Calculations on fluorine substituting for oxygen in beta-gallium(III) oxide (threefold (two octahedral Ga neighbors) O site, charge +1, no free-carrier scattering, averaged over directions) with r2SCAN + T-matrix and Boltzmann transport (remark: this method missed its lab check on dopants that give free carriers; the defect's scattering is probably a little low) yield a lattice thermal conductivity at 300 K (1e17 defects/cm³) of 18.7 W/(m K), a lattice thermal conductivity at 300 K (1e18 defects/cm³) of 18.7 W/(m K), a lattice thermal conductivity at 300 K (1e19 defects/cm³) of 18.6 W/(m K), a lattice thermal conductivity at 300 K (1e20 defects/cm³) of 17.6 W/(m K) and a lattice thermal conductivity at 300 K (1e21 defects/cm³) of 13.3 W/(m K). Calculations on a zinc interstitial defect in cubic diamond (carbon) (charge -1, 1 unpaired electron, no free-carrier scattering) with HSE06 (partly with r2SCAN force constants) + T-matrix and Boltzmann transport (remark: the same calculation in r2SCAN missed its lab check on dopants that give free carriers; leaves out scattering by the defect's spin or reorientation; rough, as it's largely extrapolated to long waves; from a small supercell, whose images affect the defect strongly) yield a lattice thermal conductivity at 300 K (1e21 defects/cm³) of 153 W/(m K). Calculations on vanadium substituting for carbon in 3C-silicon carbide (charge +3, V relaxed off the site, like an interstitial beside a vacancy, no free-carrier scattering) with r2SCAN + T-matrix and Boltzmann transport (remark: this method missed its lab check on dopants that give free carriers; the defect's scattering is probably a little low; may not be converged in the phonon mesh; rough, as it's largely extrapolated to long waves) yield a lattice thermal conductivity at 300 K (1e21 defects/cm³) of 68.3 W/(m K). With r2SCAN + T-matrix and Boltzmann transport, we obtain for a fluorine interstitial defect in sapphire (aluminum oxide) (charge -1, no free-carrier scattering, averaged over directions) (remark: this method missed its lab check on dopants that give free carriers; the defect's scattering is probably a little low) a lattice thermal conductivity at 300 K (1e17 defects/cm³) of 39.5 W/(m K), a lattice thermal conductivity at 300 K (1e18 defects/cm³) of 39.4 W/(m K), a lattice thermal conductivity at 300 K (1e19 defects/cm³) of 38.6 W/(m K), a lattice thermal conductivity at 300 K (1e20 defects/cm³) of 32.9 W/(m K) and a lattice thermal conductivity at 300 K (1e21 defects/cm³) of 19.6 W/(m K). With r2SCAN + T-matrix and Boltzmann transport, we obtain for aluminum substituting for germanium in zinc blende Ge0.5Si0.5 (ordered model, charge -1, no free-carrier scattering) (remark: this method missed its lab check on dopants that give free carriers; the real, disordered material conducts heat much less well) a lattice thermal conductivity at 300 K (1e17 defects/cm³) of 128 W/(m K), a lattice thermal conductivity at 300 K (1e18 defects/cm³) of 127 W/(m K), a lattice thermal conductivity at 300 K (1e19 defects/cm³) of 121 W/(m K), a lattice thermal conductivity at 300 K (1e20 defects/cm³) of 86.3 W/(m K) and a lattice thermal conductivity at 300 K (1e21 defects/cm³) of 34.5 W/(m K). Calculations on La on Ga's site in zinc-blende GaAs in F-43m (neutral, La relaxed off the site) with r2SCAN + T-matrix and Boltzmann transport (remark: this method missed its lab check; rough, as an atom is too loosely held to be harmonic) yield a lattice thermal conductivity at 300 K (1e17 defects/cm³) of 42.3 W/(m K), a lattice thermal conductivity at 300 K (1e18 defects/cm³) of 40.6 W/(m K), a lattice thermal conductivity at 300 K (1e19 defects/cm³) of 32.9 W/(m K), a lattice thermal conductivity at 300 K (1e20 defects/cm³) of 16.5 W/(m K) and a lattice thermal conductivity at 300 K (1e21 defects/cm³) of 5.57 W/(m K). Calculations on arsenic substituting for gallium in gallium nitride (charge +2, no free-carrier scattering, 1e20 defects/cm³, averaged over directions) with PBEsol (partly with r2SCAN force constants) + T-matrix and Boltzmann transport (remark: the same calculation in r2SCAN missed its lab check on dopants that give free carriers; the defect's scattering is probably a little low) yield a lattice thermal conductivity at 300 K (with only the defect's force-constant change) of 166 W/(m K). Calculations on iron substituting for tin in tetragonal rutile tin dioxide (charge +1, 3 unpaired electrons, no free-carrier scattering, averaged over directions) with HSE06 (partly with r2SCAN force constants) + T-matrix and Boltzmann transport (remark: the same calculation in r2SCAN missed its lab check on dopants that give free carriers; the defect's scattering is probably a little low; leaves out scattering by the defect's spin or reorientation; the change in the bonds probably reaches beyond the atoms calculated) yield a lattice thermal conductivity at 300 K (1e17 defects/cm³) of 47.7 W/(m K), a lattice thermal conductivity at 300 K (1e18 defects/cm³) of 47.6 W/(m K), a lattice thermal conductivity at 300 K (1e19 defects/cm³) of 46.3 W/(m K), a lattice thermal conductivity at 300 K (1e20 defects/cm³) of 38.1 W/(m K) and a lattice thermal conductivity at 300 K (1e21 defects/cm³) of 20.4 W/(m K). Calculations on iron substituting for boron in c-boron nitride (neutral, 5 unpaired electrons) with r2SCAN + T-matrix and Boltzmann transport (remark: this method missed its lab check; leaves out scattering by the defect's spin or reorientation) yield a lattice thermal conductivity at 300 K (1e17 defects/cm³) of 811 W/(m K), a lattice thermal conductivity at 300 K (1e18 defects/cm³) of 783 W/(m K), a lattice thermal conductivity at 300 K (1e19 defects/cm³) of 651 W/(m K), a lattice thermal conductivity at 300 K (1e20 defects/cm³) of 347 W/(m K) and a lattice thermal conductivity at 300 K (1e21 defects/cm³) of 113 W/(m K). With r2SCAN + T-matrix and Boltzmann transport, we obtain for yttrium substituting for indium in indium phosphide (neutral, 1e20 defects/cm³) (remark: this method missed its lab check) a lattice thermal conductivity at 300 K (with only the defect's mass change) of 54.7 W/(m K) and a lattice thermal conductivity at 300 K (with only the defect's force-constant change) of 27.4 W/(m K). Calculations on As on Al's site in wurtzite AlN in P63mc (charge -2, As relaxed off the site, no free-carrier scattering, 1e20 defects/cm³, averaged over directions) with HSE06 (partly with r2SCAN force constants) + T-matrix and Boltzmann transport (remark: the same calculation in r2SCAN missed its lab check on dopants that give free carriers; the defect's scattering is probably a little low; from a small supercell, whose images affect the defect strongly) yield a lattice thermal conductivity at 300 K (free paths limited by boundaries to 20 nm) of 23.9 W/(m K), a lattice thermal conductivity at 300 K (free paths limited by boundaries to 100 nm) of 41.7 W/(m K) and a lattice thermal conductivity at 300 K (free paths limited by boundaries to 1000 nm) of 57.9 W/(m K). With HSE06 (partly with r2SCAN force constants) + T-matrix and Boltzmann transport, we obtain for the In vacancy in cubic indium(III) oxide (C2-symmetric In site, charge -3, no free-carrier scattering, 1e20 defects/cm³) (remark: the same calculation in r2SCAN missed its lab check on dopants that give free carriers; the defect's scattering is probably a little low; the change in the bonds probably reaches beyond the atoms calculated; a lower structure may have been missed; this charge state may not be the stable one) a lattice thermal conductivity at 300 K (free paths limited by boundaries to 20 nm) of 3.21 W/(m K), a lattice thermal conductivity at 300 K (free paths limited by boundaries to 100 nm) of 4.93 W/(m K) and a lattice thermal conductivity at 300 K (free paths limited by boundaries to 1000 nm) of 7.87 W/(m K). Calculations on tellurium on a lattice site in silicon (charge +1, 1 unpaired electron, no free-carrier scattering) with PBEsol (partly with r2SCAN force constants) + T-matrix and Boltzmann transport (remark: the same calculation in r2SCAN missed its lab check on dopants that give free carriers; leaves out scattering by the defect's spin or reorientation; from a small supercell, whose images affect the defect strongly; sensitive to a small gap between the defect's levels) yield a lattice thermal conductivity at 300 K (1e17 defects/cm³) of 130 W/(m K), a lattice thermal conductivity at 300 K (1e18 defects/cm³) of 124 W/(m K), a lattice thermal conductivity at 300 K (1e19 defects/cm³) of 101 W/(m K) and a lattice thermal conductivity at 300 K (1e20 defects/cm³) of 53.7 W/(m K). With PBEsol (partly with r2SCAN force constants) + T-matrix and Boltzmann transport, we obtain for a lithium interstitial defect in indium gallium zinc oxide in #160 (ordered model, charge +1, no free-carrier scattering, 1e20 defects/cm³) (remark: the same calculation in r2SCAN missed its lab check on dopants that give free carriers; the defect's scattering is probably a little low; the real, disordered material conducts heat much less well) a lattice thermal conductivity at 300 K (perpendicular to c) of 22.0 W/(m K) and a lattice thermal conductivity at 300 K (along c) of 17.3 W/(m K). With r2SCAN + T-matrix and Boltzmann transport, we obtain for nickel substituting for magnesium in magnesium oxide (neutral, 2 unpaired electrons, 1e20 defects/cm³) (remark: this method missed its lab check; leaves out scattering by the defect's spin or reorientation) a lattice thermal conductivity at 300 K (with only the defect's mass change) of 46.5 W/(m K) and a lattice thermal conductivity at 300 K (with only the defect's force-constant change) of 52.9 W/(m K). With r2SCAN + T-matrix and Boltzmann transport, we obtain for carbon substituting for phosphorus in gallium phosphide (charge -1, no free-carrier scattering, 1e20 defects/cm³) (remark: this method missed its lab check on dopants that give free carriers) a lattice thermal conductivity at 300 K (with only the defect's mass change) of 97.5 W/(m K).